Computed values

According to LDA, Zn6S2SeTe3 in Cm has a hole mass (harmonic mean over directions) of 0.264 m_e.

According to LDA (VWN), ScGaCu2O4 in P-3m1 (remark: doubtful) has a hole mass (harmonic mean over directions) of 1.191 m_e.

At the PBEsol+D3 level, rutile MgF2 in P42/mnm (+1.6% uniaxial strain along [110], other dimensions held) shows a hole mass (harmonic mean over directions) of 2.953 m_e, an energy relative to the unstrained cell of 1.364 meV/atom and a uniaxial stress, positive in tension of 3.226 GPa.

According to revPBE, a 2D sheet of GeSb2SeTe3 (remark: doubtful: the k-points may have missed a band edge, or a crossing of bands) has a hole mass (harmonic mean over directions) of 0.381 m_e.